{"compound": "2H-WS2 (P63/mmc) with I on 6.25% of the S sites (2.3×10²¹ cm⁻³)", "system": "bulk layered crystal, periodic array of neutral dopants, at the undoped r2SCAN+rVV10 lattice, no spin-orbit coupling", "method": "r2SCAN on r2SCAN+rVV10 geometries", "remark": "not checked against measurements", "energy of the conduction valley at 0.25 of the way from K to H relative to the band edge (undoped host) [eV]": 0.168, "change on doping in the energy of the conduction valley at 0.25 of the way from K to H relative to the band edge [eV]": 0.314}
{"compound": "hexagonal 2H-MoSe₂ (P63/mmc) with Mo sites 4.17% occupied by Re (6.7×10²⁰ dopants/cm³)", "system": "layered crystal in bulk form, neutral dopant superlattice, r2SCAN+rVV10 cell parameters of the undoped host, SOC excluded", "method": "TASK on r2SCAN+rVV10 geometries", "remark": "not checked against measurements", "energy of the conduction valley at 0.25 of the way from K to H relative to the band edge (undoped host) [eV]": 0.032, "change on doping in the energy of the conduction valley at 0.25 of the way from K to H relative to the band edge [eV]": -0.007, "depth of the valence valley at K below the valence band edge (undoped host) [eV]": 0.330, "change on doping in the depth of the valence valley at K below the valence band edge [eV]": -0.002}
{"compound": "hexagonal 2H-WSe₂ (P63/mmc) with Se sites 1% occupied by Te (3.2×10²⁰ dopants/cm³)", "system": "layered crystal in bulk form, neutral dopant superlattice, r2SCAN+rVV10 cell parameters of the undoped host, SOC excluded", "method": "TASK on r2SCAN+rVV10 geometries", "remark": "not checked against measurements", "energy of the conduction valley at 0.25 of the way from K to H relative to the band edge (undoped host) [eV]": 0.186, "change on doping in the energy of the conduction valley at 0.25 of the way from K to H relative to the band edge [eV]": 0.006, "depth of the valence valley at K below the valence band edge (undoped host) [eV]": 0.222, "change on doping in the depth of the valence valley at K below the valence band edge [eV]": -0.005}
{"compound": "hexagonal 2H-WS₂ (P63/mmc) with S sites 2.08% occupied by Te (7.7×10²⁰ dopants/cm³)", "system": "layered crystal in bulk form, neutral dopant superlattice, r2SCAN+rVV10 cell parameters of the undoped host, SOC excluded", "method": "LAK on r2SCAN+rVV10 geometries", "remark": "not checked against measurements", "energy of the conduction valley at 0.25 of the way from K to H relative to the band edge (undoped host) [eV]": 0.163, "change on doping in the energy of the conduction valley at 0.25 of the way from K to H relative to the band edge [eV]": 0.056}